First-principles data

Task: estimate the BEEF-vdW on rev-vdW-DF2 geometries result for an ordered monolayer of the thiol C4H10S (R-SH → RS* + ½ H2, R = butyl) on bare CoSi2(111), ending in a Si-Co-Si trilayer (4.1 molecules per nm², 2 per cell) (remark: not checked against measurements).
Answer: reaction energy per molecule relative to the uncoated surface and gas-phase molecules (negative = favorable) -1.22 eV and substrate workfunction (WF) before SAM deposition 5.37 eV

Q: What does r2SCAN+rVV10 on rev-vdW-DF2 geometries give for an ordered monolayer of the sulfonic acid C4H10O3S (R-SO3H → RSO3* + ½ H2, R = butyl) on clean nickel (111) surface (coverage 4.81 molecules nm⁻², 1 per surface cell) (remark: not checked against measurements)?
A: The reaction energy per molecule relative to the uncoated surface and gas-phase molecules (negative = favorable) is -1.77 eV and the substrate workfunction (WF) before SAM deposition is 5.00 eV.

Q: What does optB88-vdW on rev-vdW-DF2 geometries give for an ordered monolayer of the phosphonic acid C11H26NO3P (R-PO(OH)2 → RPO3H* + ½ H2, R = 11-aminoundecyl) on clean gold (111) surface (coverage 4.58 molecules nm⁻², 1 per surface cell) (remark: not checked against measurements; without the herringbone reconstruction)?
A: The reaction energy per molecule relative to the uncoated surface and gas-phase molecules (negative = favorable) is -1.92 eV.

Task: estimate the optB88-vdW on rev-vdW-DF2 geometries result for an ordered monolayer of the carboxylic acid C7HF5O2 (R-COOH → RCOO* + H*, R = pentafluorophenyl, H* on a surface anion) on bare rutile SnO2(110) (2.33 molecules per nm², 1 per cell) (remark: not checked against measurements; sensitive to the slab's thickness).
Answer: reaction energy per molecule relative to the uncoated surface and gas-phase molecules (negative = favorable) -2.98 eV

Q: What does BEEF-vdW on rev-vdW-DF2 geometries give for an ordered monolayer of the phosphonic acid C4H11O3P (R-PO(OH)2 → RPO3H* + ½ H2, R = butyl) on bare Pt(111) (5 molecules per nm², 1 per cell) (remark: not checked against measurements; includes a rearrangement of the surface)?
A: The reaction energy per molecule relative to the uncoated surface and gas-phase molecules (negative = favorable) is -0.41 eV.

Q: What does rev-vdW-DF2 give for an ordered monolayer of the carboxylic acid C7HF5O2 (R-COOH → RCOO* + ½ H2, R = pentafluorophenyl) on bare Rh(111) (4.02 molecules per nm², 2 per cell) (remark: not checked against measurements)?
A: The reaction energy per molecule relative to the uncoated surface and gas-phase molecules (negative = favorable) is -1.41 eV, the SAM formation energy per area vs the unfunctionalized surface and gas-phase precursor (favorable when negative) is -5.7 eV/nm² and the substrate workfunction (WF) before SAM deposition is 5.45 eV.

Task: estimate the optB88-vdW on rev-vdW-DF2 geometries result for an ordered monolayer of the sulfonic acid C18H38O3S (R-SO3H → RSO3* + H*, R = octadecyl, H* on a surface anion) on pristine MgO(100) (coverage 3.25 molecules nm⁻², 2 per surface cell) (remark: not checked against measurements).
Answer: reaction energy per molecule relative to the uncoated surface and gas-phase molecules (negative = favorable) -4.20 eV

Q: What does BEEF-vdW on rev-vdW-DF2 geometries give for an ordered monolayer of the phosphonic acid C11H23O3P (R-PO(OH)2 → RPO3H* + ½ H2, R = undec-10-enyl) on clean aluminum (111) surface (coverage 3.63 molecules nm⁻², 1 per surface cell) (remark: not checked against measurements; a thicker slab binds a little more weakly)?
A: The reaction energy per molecule relative to the uncoated surface and gas-phase molecules (negative = favorable) is -2.88 eV.

Task: estimate the BEEF-vdW on rev-vdW-DF2 geometries result for an ordered monolayer of the amine C8H19N (R-NH2 → RNH2*, R = octyl) on bare rutile GeO2(110) (3.74 molecules per nm², 2 per cell) (remark: not checked against measurements; sensitive to the slab's thickness).
Answer: reaction energy per molecule relative to the uncoated surface and gas-phase molecules (negative = favorable) -1.57 eV

Task: estimate the rev-vdW-DF2 result for an ordered monolayer of the phosphonic acid C7H9O3P (R-PO(OH)2 → RPO3H* + ½ H2, R = benzyl) on clean iridium (111) surface (coverage 5.24 molecules nm⁻², 2 per surface cell) (remark: not checked against measurements; a thicker slab probably binds a little more strongly).
Answer: reaction energy per molecule relative to the uncoated surface and gas-phase molecules (negative = favorable) -1.32 eV and SAM formation energy per area vs the unfunctionalized surface and gas-phase precursor (favorable when negative) -6.9 eV/nm²